Calculated properties

Au₄Pd₄Ti (#139) was studied in DFT-r2SCAN, where its lightness in the CIE L*a*b* color space equals 84, its CIE a* equals 4, its yellowness (b*) equals -2 and its C* (CIELAB color) equals 5.

PdMg₃Sc₄ (#123) was studied in DFT-r2SCAN, where its lightness in the CIE L*a*b* color space equals 77, its CIE a* equals 1, its yellowness (b*) equals 1 and its C* (CIELAB color) equals 1.

Am (#225) was studied in DFT-r2SCAN, where its lightness in the CIE L*a*b* color space equals 80, its CIE a* equals -1, its yellowness (b*) equals 1 and its C* (CIELAB color) equals 1.

Fr3TlAs (Cmcm) was studied in r²SCAN+rVV10, where its lightness in the CIE L*a*b* color space equals 58, its CIE a* equals 3, its yellowness (b*) equals -8 and its C* (CIELAB color) equals 8.

ordered CaGe₀.₅Si₀.₅ (#11) was studied in DFT-r2SCAN, where its lightness in the CIE L*a*b* color space equals 70, its CIE a* equals -5, its yellowness (b*) equals -4 and its C* (CIELAB color) equals 6.

Ca5Au2Ge (I4/mcm) was studied in DFT-r2SCAN, where its lightness in the CIE L*a*b* color space equals 78, its CIE a* equals 0.00, its yellowness (b*) equals 5 and its C* (CIELAB color) equals 5.

Within DFT-r2SCAN, NiLa₂S (#63) is found to have a lightness in the CIE L*a*b* color space of 75, a CIE a* of 3, a yellowness (b*) of 8 and a C* (CIELAB color) of 8.

Mg4Ga5Sn (P4/mmm) was studied in DFT-r2SCAN, where its lightness in the CIE L*a*b* color space equals 94, its CIE a* equals -2, its yellowness (b*) equals 0.00 and its C* (CIELAB color) equals 2.